Calculated properties

Within PET-OMAD-S (machine-learned potential), ordered Ga0.8Al0.2P0.6As0.4 (space group Imm2) is found to have a V/N of 21.2 Å³/atom.
Within SevenNet-0 (machine-learned potential), Hf2Ni4ZnAl (space group P-3m1) is found to have an E_f of -0.55 eV per atom.
Mo2C (space group P-31m) was studied in GAM, where its E_f equals 0.16 eV per atom. In the lab, Mo2C (phase not stated) shows a formation enthalpy of -45.56 kJ/mol (298 K).
Within DFT (PBEsol), Li6MoO6 (space group R-3) (remark: doubtful) is found to have a harmonic mean of the directional hole effective masses of 2.242 mₑ.
Within TM, PdCoNiAuIn6 (space group Pm) (+3% biaxial strain in the (001) plane, other dimensions held) is found to have a density of states within about 0.2 eV of the Fermi energy of 0.381 states/eV per atom.
Within DFT (PBEsol), Zr2MnIr2RhAl2 (space group P-4m2) is found to have a V/N of 15.0 Å³/atom.
Within vdW-DF-cx, Heusler NbCo2Al (space group Fm-3m) (-1.5% uniaxial strain along [001]) is found to have a magnetic moment of 0.50 Bohr magnetons per atom. In the lab, unstrained NbCo2Al (Fm-3m) shows a saturation moment per atom of 0.338 μB (at 4.2 or 5 K).
Within hybrid DFT (HSE06), orthorhombic BeSiN2 (-0.5% biaxial strain in the (010) plane) is found to have a computed band gap of 6.51 eV.
Within PBEsol+U, LaCo2Ge2 (space group I4/mmm) is found to have a density of states within about 0.2 eV of the Fermi energy of 0.888 states/eV per atom.
Within DFT (PBEsol), GeSb (space group Pmna) is found to have a density of states within about 0.4 eV of the Fermi energy of 0.450 states/eV per atom.
Within DFT (PBEsol), HfCu2 (space group I4/mmm) (on the lattice of HfAu2) is found to have a density of states within about 0.2 eV of the Fermi energy of 0.596 states/eV per atom and an average electron speed at the Fermi level of 2.659 10⁵ m/s.
Within MACE-MPA-0 (machine-learned potential), Ca2IrBiO6 (space group R-3) is found to have an E_f of -1.91 eV per atom.